Within HSE06 on r2SCAN geometries, an O atom (bonded to 1 In, 1 Ga and 1 Zn; to 1 In, 1 Ga and 2 Zn without the defect; 2.84 Å from the defect) at an O vacancy (charge +2; the missing O was bonded to 1 Ga and 2 Zn; nearest metals Ga at 2.0 Å, Ga at 3.0 Å, Zn at 3.0 Å, Zn at 3.0 Å and Ga at 3.1 Å) in melt-quenched amorphous InGaZnO4 (quench rate 270 K/ps) (remark: such values missed their lab check; a learned potential made the glass; includes a lasting rearrangement of the glass) is found to have a quadrupole coupling C_Q of ¹⁷O of 4.89 MHz.
Within LAK on r2SCAN geometries, an O atom (bonded to 4 Zn at 1.93 to 2.13 Å) in amorphous gallium-zinc oxide (1:2 Ga:Zn) (non-defective cell, melt-quench realization 1) (remark: such values missed their lab check; a learned potential made the glass) is found to have a quadrupole coupling C_Q of ¹⁷O of -2.01 MHz.
Within LAK on r2SCAN geometries, an O atom (bonded to 2 Ga and 1 Zn at 1.82 to 1.99 Å) in a-InGaZnO (In:Ga:Zn = 2:1:2) (non-defective cell, melt-quench realization 1) (remark: such values missed their lab check; a learned potential made the glass) is found to have a quadrupole coupling C_Q of ¹⁷O of 3.95 MHz.
Within r2SCAN with semicore states, an O atom (bonded to 2 In and 1 Ga at 1.90 to 2.14 Å) in amorphous In-Ga-Zn oxide (In:Ga:Zn = 1:3:2) (defect-free, quenched sample 2) (remark: such values missed their lab check; a learned potential made the glass) is found to have a quadrupole coupling C_Q of ¹⁷O of 5.86 MHz.
Within LAK on r2SCAN geometries, an O atom (bonded to 2 In, 1 Ga and 1 Zn; 2.78 Å from the defect) at an O vacancy holding two H (charge +2; as one H on metal and a hydroxyl; the missing O was bonded to 3 In and 1 Zn; nearest metals In at 1.9 Å, In at 2.3 Å, Zn at 2.6 Å, In at 2.8 Å and In at 3.4 Å) in a-InGaZnO (In:Ga:Zn = 10:1:1) (remark: such values missed their lab check; a learned potential made the glass) is found to have a quadrupole coupling C_Q of ¹⁷O of -3.04 MHz.
Within r2SCAN meta-GGA, an O atom (bonded to 3 In and 1 Zn at 1.99 to 2.27 Å) in amorphous indium-zinc oxide (5:1 In:Zn) (non-defective cell, melt-quench realization 2) (remark: such values missed their lab check; a learned potential made the glass) is found to have a quadrupole coupling C_Q of ¹⁷O of 2.21 MHz and a field-gradient asymmetry η of 0.14.
An O atom (bonded to 4 In at 2.08 to 2.25 Å) in a-In2O3 (non-defective cell, melt-quench realization 4) was studied in HSE06 on r2SCAN geometries (remark: such values missed their lab check; a learned potential made the glass), where its quadrupole coupling C_Q of ¹⁷O equals -2.42 MHz.
An O atom (bonded to 2 Ga and 1 Zn; 3.46 Å from the defect) at an O vacancy (charge 0; the missing O was bonded to 3 Ga; nearest metals Ga at 1.6 Å, Ga at 1.7 Å, Ga at 2.4 Å, Ga at 2.8 Å and Ga at 3.2 Å) in a-InGaZnO (In:Ga:Zn = 1:4:1) was studied in LAK on r2SCAN geometries (remark: such values missed their lab check; a learned potential made the glass), where its quadrupole coupling C_Q of ¹⁷O equals 5.63 MHz.
Within LAK on r2SCAN geometries, an O atom (bonded to 4 In; 3.84 Å from the defect) at interstitial H (charge -1; as H on metal; nearest metals Zn at 1.6 Å, Zn at 1.7 Å, Ga at 3.1 Å, In at 3.3 Å and In at 3.3 Å) in a-InGaZnO (In:Ga:Zn = 3:1:2) (remark: such values missed their lab check; a learned potential made the glass; usually not the lowest form at this charge; the sign means little, as η is near 1) is found to have a quadrupole coupling C_Q of ¹⁷O of 1.89 MHz.
An O atom (bonded to 1 In, 1 Ga and 2 Zn at 1.84 to 2.34 Å) in a-InGaZnO (In:Ga:Zn = 1:3:6) (non-defective cell, melt-quench realization 1) was studied in r2SCAN meta-GGA (remark: such values missed their lab check; a learned potential made the glass), where its quadrupole coupling C_Q of ¹⁷O equals -3.43 MHz and its field-gradient asymmetry η equals 0.27.
An O atom (neighbours Ga at 1.83 Å (which has 4 O), Zn at 2.02 Å (4 O), In at 2.22 Å (5 O), In at 2.41 Å (6 O); 3.08 Å from the defect) at an O vacancy (charge +2; the missing O was bonded to 2 In, 1 Ga and 1 Zn; nearest metals Zn at 2.1 Å, In at 2.5 Å, In at 2.5 Å, Ga at 2.7 Å and In at 3.5 Å) in a-InGaZnO (In:Ga:Zn = 3:1:1) was studied in r2SCAN meta-GGA (remark: such values missed their lab check; a learned potential made the glass; includes a lasting rearrangement of the glass), where its quadrupole coupling C_Q of ¹⁷O equals -3.76 MHz and its field-gradient asymmetry η equals 0.59.
Within HSE06 on r2SCAN geometries, an O atom (of a hydroxyl; neighbours In at 2.13 Å (which has 5 O), In at 2.27 Å (6 O); H at 0.969 Å; 0.97 Å from the defect) at interstitial H (charge -1; as a hydroxyl; nearest metals In at 2.6 Å, In at 2.7 Å, Zn at 2.8 Å, Ga at 2.8 Å and Zn at 3.2 Å) in amorphous In-Ga-Zn oxide (In:Ga:Zn = 2:1:1) (remark: such values missed their lab check; a learned potential made the glass; it may ionize in a larger cell; metals trap two of the electrons, and in HSE06 such forms are almost never as stable as charge +1; the sign means little, as η is near 1) is found to have a quadrupole coupling C_Q of ¹⁷O of 7.15 MHz and a field-gradient asymmetry η of 0.82.
An O atom (bonded to 1 Ga and 3 Zn; 3.29 Å from the defect) at an O vacancy (charge 0; the missing O was bonded to 1 In, 1 Ga and 1 Zn; nearest metals Ga at 1.4 Å, In at 1.8 Å, Zn at 2.5 Å, In at 3.5 Å and In at 3.5 Å) in a-InGaZnO (In:Ga:Zn = 1:1:4) was studied in HSE06 on r2SCAN geometries (remark: such values missed their lab check; a learned potential made the glass), where its quadrupole coupling C_Q of ¹⁷O equals -2.30 MHz.
An O atom (bonded to 2 In, 1 Ga and 1 Zn; 3.71 Å from the defect) at an O vacancy holding one H (charge -1; as H on metal; the missing O was bonded to 1 In and 2 Ga; nearest metals Ga at 1.9 Å, In at 2.5 Å, Ga at 2.7 Å, In at 3.0 Å and In at 3.6 Å) in amorphous In-Ga-Zn oxide (In:Ga:Zn = 1:2:1) was studied in r2SCAN meta-GGA (remark: such values missed their lab check; a learned potential made the glass; metals trap two of the electrons, and in HSE06 such forms are almost never as stable as charge +1; includes a lasting rearrangement of the glass), where its quadrupole coupling C_Q of ¹⁷O equals 2.68 MHz and its field-gradient asymmetry η equals 0.41.
An O atom (bonded to 3 Ga; 3.58 Å from the defect) at interstitial H (charge -1; as H on metal; nearest metals Ga at 1.7 Å, Ga at 1.8 Å, Ga at 2.6 Å, Ga at 3.2 Å and Ga at 3.4 Å) in a-Ga2O3 was studied in HSE06 on r2SCAN geometries (remark: such values missed their lab check; a learned potential made the glass; usually not the lowest form at this charge), where its quadrupole coupling C_Q of ¹⁷O equals 5.98 MHz.
Within r2SCAN with semicore states, an O atom (bonded to 4 Ga at 1.87 to 2.09 Å) in amorphous indium-gallium oxide (1:5 In:Ga) (non-defective cell, melt-quench realization 2) (remark: such values missed their lab check; a learned potential made the glass) is found to have a quadrupole coupling C_Q of ¹⁷O of 2.36 MHz.
An O atom (bonded to 1 In, 1 Ga and 2 Zn; 3.93 Å from the defect) at an O vacancy holding one H (charge +1; as H on metal; the missing O was bonded to 1 In, 1 Ga and 2 Zn; nearest metals Zn at 1.6 Å, In at 2.0 Å, Ga at 2.5 Å, Zn at 3.1 Å and Zn at 3.3 Å) in a-InGaZnO (In:Ga:Zn = 1:1:2) was studied in HSE06 on r2SCAN geometries (remark: such values missed their lab check; a learned potential made the glass; includes a lasting rearrangement of the glass), where its quadrupole coupling C_Q of ¹⁷O equals 2.66 MHz.
Within LAK on r2SCAN geometries, an O atom (bonded to 4 In; 3.28 Å from the defect) at an O vacancy holding one H (charge +1; as H on metal; the missing O was bonded to 4 In; nearest metals In at 2.1 Å, In at 2.2 Å, In at 2.6 Å, In at 3.0 Å and In at 3.5 Å) in amorphous In-Zn oxide (In:Zn = 2:1) (remark: such values missed their lab check; a learned potential made the glass) is found to have a quadrupole coupling C_Q of ¹⁷O of 1.19 MHz.
Within HSE06 on r2SCAN geometries, an O atom (bonded to 2 In and 1 Ga; 3.62 Å from the defect) at interstitial H (charge -1; as H on metal; nearest metals Zn at 1.8 Å, In at 1.8 Å, In at 2.8 Å, Ga at 2.9 Å and In at 3.0 Å) in a-InGaZnO (In:Ga:Zn = 4:1:1) (remark: such values missed their lab check; a learned potential made the glass; usually not the lowest form at this charge) is found to have a quadrupole coupling C_Q of ¹⁷O of 5.36 MHz.
An O atom (bonded to 2 In and 1 Ga at 1.82 to 2.11 Å) in amorphous In-Ga oxide (In:Ga = 1:1) (defect-free, quenched sample 3) was studied in r2SCAN with semicore states (remark: such values missed their lab check; a learned potential made the glass), where its quadrupole coupling C_Q of ¹⁷O equals 5.76 MHz.
Within LAK on r2SCAN geometries, an O atom (bonded to 2 In and 1 Zn; 3.42 Å from the defect) at an O vacancy holding one H (charge -1; as H on metal; the missing O was bonded to 4 In; nearest metals In at 1.9 Å, In at 2.1 Å, In at 2.3 Å, In at 2.6 Å and Zn at 3.1 Å) in amorphous indium-zinc oxide (1:1 In:Zn) (remark: such values missed their lab check; a learned potential made the glass; it may ionize in a larger cell; metals trap two of the electrons, and in HSE06 such forms are almost never as stable as charge +1) is found to have a quadrupole coupling C_Q of ¹⁷O of 2.77 MHz.
Within r2SCAN meta-GGA, an O atom (bonded to 3 In and 1 Zn; to 4 In without the defect; 2.19 Å from the defect) at an O vacancy (charge +2; the missing O was bonded to 1 In and 3 Zn; nearest metals Zn at 2.0 Å, Zn at 2.2 Å, In at 2.4 Å, Zn at 2.7 Å and Zn at 3.3 Å) in amorphous indium-zinc oxide (1:2 In:Zn) (remark: such values missed their lab check; a learned potential made the glass; includes a lasting rearrangement of the glass) is found to have a quadrupole coupling C_Q of ¹⁷O of -2.80 MHz and a field-gradient asymmetry η of 0.76.
Within LAK on r2SCAN geometries, an O atom (bonded to 1 In, 1 Ga and 1 Zn; 2.85 Å from the defect) at an O vacancy holding one H (charge -1; as H on metal; the missing O was bonded to 2 In, 1 Ga and 1 Zn; nearest metals Ga at 2.0 Å, In at 2.2 Å, In at 2.2 Å, Zn at 2.3 Å and In at 3.4 Å) in amorphous In-Ga-Zn oxide (In:Ga:Zn = 5:1:3) (remark: such values missed their lab check; a learned potential made the glass; it may ionize in a larger cell; metals trap two of the electrons, and in HSE06 such forms are almost never as stable as charge +1) is found to have a quadrupole coupling C_Q of ¹⁷O of 4.68 MHz.
An O atom (bonded to 2 In and 2 Zn; 3.65 Å from the defect) at an O vacancy holding two H (charge +2; as one H on metal and a hydroxyl; the missing O was bonded to 2 In and 2 Ga; nearest metals Ga at 1.8 Å, Ga at 2.2 Å, In at 2.4 Å, In at 2.5 Å and Zn at 3.5 Å) in a-InGaZnO (In:Ga:Zn = 4:2:3) was studied in HSE06 on r2SCAN geometries (remark: such values missed their lab check; a learned potential made the glass), where its quadrupole coupling C_Q of ¹⁷O equals -1.97 MHz.